crystal	space group	functional	result
Mg2MnSbO6	P21/m	r2SCAN+U	modulus of rigidity (G) 81.1 GPa; E-modulus 209 GPa; negative ratio of transverse to axial strain 0.29; density 5.13 g/cm³; inverse volume compressibility 164 GPa; universal elastic anisotropy index 0.40
Ca3Co2O7	Cmc21	r2SCAN+U	ratio of bulk modulus to shear modulus 2.28; longitudinal sound velocity v_L 7.30 km s⁻¹; transverse elastic wave velocity v_t 3.84 km s⁻¹; mean sound velocity v_m 4.30 km s⁻¹; Debye temperature 578 K; theoretical minimum κ_L 1.7 W m⁻¹ K⁻¹
Pd7SbP2	I4/mmm	r2SCAN	volume-normalised absorption cross-section of a small spherical particle in water over 400–700 nm 20 μm²/μm³; volume-normalised absorption cross-section of a small spherical particle in water over 700–1350 nm 6.1 μm²/μm³
Pr2Pd3Ge5	Ibam	r2SCAN	worst-axis ρ_0λ 42.0 ×10⁻¹⁶ Ω m²
BaBiO2Cl	Cmcm	r2SCAN	conduction-band effective mass 0.90 mₑ
KPuH2Br8	P-1	r2SCAN+rVV10	H NQCC (absolute value) 0.113 MHz; highest-frequency H NQR line 0.085 MHz
K2SiP2	Ibam	r2SCAN+rVV10	occupation n_3p per K atom 6.0; barycentre of the filled part of the K 3p band referenced to the valence band edge E_v -14.61 eV; occupation n_3p per Si atom 2.5; occupation n_3p per P atom 4.2; barycentre of the filled part of the P 3p band referenced to the valence band edge E_v -2.26 eV
C2H6P2S6	P21/c	r2SCAN+rVV10 shifted to the HSE06 gap	n(0) 2.15; optical permittivity ε_opt 4.60; real part of the complex refractive index at 589 nm 2.25; static electronic birefringence 0.224; birefringence Δn at 589 nm 0.250; Abbe number 13
Mg2InN	R-3m	r2SCAN	minimum magnesium–nitrogen bond distance d_min 2.12 Å; first-neighbor distance r(In–In) 3.22 Å
C2H9CoNO7P2	P-1	r2SCAN+U+rVV10	electron density-of-states effective mass 25 mₑ; conduction-band effective DOS at 300 K 3.2e+21 cm⁻³; energy of the next same-spin conduction band above the lowest conduction band 0.02 eV; valence-band density-of-states effective mass 18 mₑ; VB effective density of states at 300 K 1.9e+21 cm⁻³; E(VB) − E(VB−1) in the spin channel of the valence-band maximum 0.12 eV
Ag3BiO4	P-43n	r2SCAN	occupation n_2p per O atom 5.0; normalized first moment of the occupied O 2p projected density of states about E_F -3.87 eV
Li2Sr2ZrS5	C2/m	r2SCAN	effective mass of holes at an angle of 18° to [101] 0.34 mₑ; hole effective mass along [10−1] 1.4 mₑ; hole effective mass along b 3.4 mₑ